Calculated properties

Task: estimate the r2SCAN+rVV10 result for hexagonal tantalum disilicide (10-10) on a trigonal AgScSe2(10-10) substrate (remark: this method failed a lab check: work of separation).
Answer: work of separation (WoS) 1.71 J m⁻²

Q: What does r2SCAN with HSE06 band edges give for the diyttrium carbide/diamond(111) contact (remark: this method failed its lab check)?
A: The n-type SBH is 3.83 eV and the p-type SBH is 1.46 eV.

Task: estimate the HSE06 hybrid DFT result for tin replacing silicon at the interface between Ti5Si3(0001) and Si(111) (sheet concentration of 1.95×10¹⁴ atoms/cm²) (remark: another sort of site lies lower; a lone dopant may differ; an idealized interface; the same calculation in r2SCAN failed its lab check).
Answer: electron Schottky barrier height shift, doped minus undoped -0.16 eV

Q: What does r2SCAN+rVV10 give for Pnma ZrPtGe(001) on F-43m BAs(111)B (remark: this method failed a lab check: work of separation)?
A: The work of separation (WoS) is 2.49 J m⁻².

Task: estimate the r2SCAN+rVV10 result for tetragonal calcium molybdate (001) on a rhombohedral Bi2GeTe4(0001) substrate.
Answer: work of separation (WoS) 0.27 J m⁻², smallest cross-interface atomic separation 3.18 Å and interface dipole Δ 0.26 eV

Q: What does r2SCAN+rVV10 give for cubic scandium trialuminide (100) on an orthorhombic lead bromide (001) substrate?
A: The smallest cross-interface atomic separation is 2.64 Å and the interface dipole Δ is -0.13 eV.

Q: What does r2SCAN with HSE06 band edges give for the Ti5Sn3/aluminum nitride (000-1) contact (remark: this method failed its lab check)?
A: The n-type SBH is 2.61 eV and the p-type SBH is 3.00 eV.

Q: What does r2SCAN+rVV10 give for orthorhombic YGe(111) on a rhombohedral Pt2Te3(0001) substrate?
A: The work of separation (WoS) is 0.89 J m⁻², the smallest cross-interface atomic separation is 2.70 Å and the work function difference (YGe minus Pt2Te3) is -0.90 eV.

Q: What does r2SCAN+rVV10 give for tungsten(110) (Im-3m) on a hexagonal indium nitride (10-10) substrate (remark: this method failed a lab check: work of separation)?
A: The work of separation (WoS) is 3.17 J m⁻².

Task: estimate the r2SCAN meta-GGA result for Mg on InAlP2(110).
Answer: energy per unit interface area -0.73 J m⁻²

Task: estimate the r2SCAN+rVV10 result for cubic hafnium oxide (111) (distorted by relaxation) on a hexagonal ruthenium(0001) substrate (remark: this method missed its lab check).
Answer: out-of-plane electronic dielectric constant of the film 4.82

Task: estimate the r2SCAN+rVV10 with HSE06 band edges result for the tetragonal lanthanum oxyfluoride (100)/cubic strontium chloride (110) interface.
Answer: valence band discontinuity ΔEv (positive if higher in LaOF) 0.72 eV and conduction band discontinuity ΔEc (positive if higher in LaOF) 0.47 eV